Computed values

substrate-free TiO2 film (tetragonal rutile, P42/mnm) with (001) orientation and 10 layers of cations, 2×2 periodicity, peroxide formed by adding 3 O to each face per 84 Å² cell by r²SCAN+rVV10 (remark: not checked against measurements; the k-mesh can miss a band edge) → electron affinity from the bulk CBM, averaged over both surfaces 4.85 eV
a free-standing (101) film of 7 cation layers cut from polar orthorhombic (Pca21) ZrO2, polar axis c, bare by HSE06 on r²SCAN+rVV10 geometries (remark: not checked against measurements; it may have no barrier to the lower form; only metastable; the k-mesh can miss a band edge) → E_ea relative to the bulk conduction-band edge (positively polarised face) 0.68 eV
freestanding Hf0.5Zr0.5O2 membrane with (001) faces and 6 cation layers, derived from the polar oIII polymorph (Pca2_1), polar axis: c, cation order: alternating Hf/Zr planes, HCl uptake per face: 1 per 26 Å² cell, face labels: by as-cut polarization by one-shot HSE06 on r²SCAN+rVV10 orbitals and geometries (remark: not checked against measurements; the film left that phase as it relaxed, and what it became depends on the search; sensitive to the arrangement of H; the k-mesh can miss a band edge) → P− surface electron affinity 3.13 eV